| Compound | Symmetry | Case | Functional | Remark | Result |
|---|---|---|---|---|---|
| gas-phase dissociative electron attachment e⁻ + LaH(OiPr)2 → La(OiPr)2 + H⁻ | - | - | PBE0-D3(BJ)//ωB97X-D3(BJ) | not checked against measurements | E_th (thermochemical, 0 K) 2.05 eV |
| bare ZrN(100) surface | - | ordered monolayer of the amine C4H11N (R-NH2 → RNH2*, R = butyl) | BEEF-vdW on rev-vdW-DF2 geometries | not checked against measurements; a small difference, which magnifies errors | ΔE_rxn per additional molecule for a coverage change from 3.18 to 3.82 nm⁻² (exothermic if negative) -0.5 eV; ΔE_rxn per additional molecule for a coverage change from 3.82 to 4.77 nm⁻² (exothermic if negative) -1.1 eV |
| freestanding (100)-oriented antipolar Pbca HfO2 thin film with a thickness of 6 cation layers | - | Miller indices referred to a 10.0 × 5.2 × 5.0 Å cell, 1 HF adsorbed per 26 Å² surface cell on each side | PBEsol on r²SCAN+rVV10 geometries | not checked against measurements; the bare film is only metastable | [E(slab + n HF) − E(bare slab) − n E(HF)]/n -2.305 eV |
| α-quartz SiO2 | P3221 | P on Si's site next to Zr on Si's site, charge 0, spin 1/2, about C1 symmetry, nucleus: Si with 4 O at 1.61 to 1.63 Å, 3.02 Å from the atom with the most spin | DFT-HSE06 | this charge is never the stable one; the isotropic part lacks core polarization | A_iso(²⁹Si) -29.3 MHz; b(²⁹Si) (A∥ = a + 2b) -2.89 MHz |
| tetragonal molybdenum disilicide | I4/mmm | rhenium hopping between interstitial positions | RPBE on r²SCAN geometries | not checked against measurements; may not be converged with the cell's size | highest saddle-point energy along the Re diffusion path relative to bulk Re 8.41 eV |
| single Cr atom adsorbed at an A-type, square-microfaceted step of Au(111) | - | - | transition-state theory on PBEsol with r²SCAN+rVV10's prefactor | the same calculation in r2SCAN+rVV10 missed its lab check on barriers | adatom jump rate per path on the terrace at 25 °C 4.6e+10 s⁻¹ |
| α-quartz germanium oxide | P3_121 | nitrogen on the oxygen site, net spin moment: 1 μB for charge +2, 2 μB for charge +1, metastable defect configuration for charge +1 | DD-r²SCAN | it has rearranged away from the named sites; the same atoms are lower as another defect | generalized coordinate change ΔQ, charge states +2/+1 8.53 amu^½ Å; largest shift in atomic position between the relaxed +2 and +1 charge states 0.47 Å |
| 4H-silicon carbide | P6_3mc | rhenium on the carbon site, rhenium shifted off the quasicubic carbon position in the 4H phase, relaxed geometry, net charge +1, 2 unpaired electrons | DFT-r2SCAN | - | distance of the rhenium atom from its nominal lattice position 0.94 Å |
| amorphous Ga-Zn oxide (Ga:Zn = 1:1) | - | Ga atom (with a share of the trapped electrons; neighbours O at 1.94, 1.94 and 1.96 Å; nearest metal Zn at 2.41 Å; 3.87 Å from the defect) at interstitial H (charge -1; as a hydroxyl; nearest metals Zn at 2.4 Å, Ga at 2.5 Å, Ga at 2.6 Å, Zn at 2.6 Å and Ga at 2.9 Å) | r²SCAN ΔSCF | not checked against measurements; a learned potential made the glass; metals trap two of the electrons; without the cell's charged background, about 0.2 eV higher per unit of positive charge | ΔBE(Ga 2p) relative to the Ga mean in the defect-free film -0.34 eV |
| C | Fd-3m | Mo on C's site, neutral, 2 unpaired electrons | HSE06 (partly with r²SCAN force constants) + T-matrix | not checked against measurements; leaves out scattering by the defect's spin or reorientation; from a small supercell, whose images affect the defect strongly | lowest resonant phonon-scattering frequency, sharp or broad, from the scattering phase shifts 5.2 THz |
| Cl scission step SiCl2OC(CH3)(CHC(CH3)(O))* → SiClOC(CH3)(CHC(CH3)(O))* + Cl* on the Co/Si termination of CoSi2(110) | - | - | r²SCAN+rVV10//rev-vdW-DF2 | the same calculation in rev-vdW-DF2 missed its lab check | E_a from the adsorbed reactant 0.27 eV |
| bare (111)-oriented Rh | - | band of the antisymmetric C-H stretch of CH3 bonded to two Rh (one mode per cell) at the reacting site before the step Me* + H* → CH4 (earlier: CH4 dissociates at a bond to H), A_cell = 1.0 nm² | rev-vdW-DF2 | - | average bond length for the stretching mode 1.103 Å |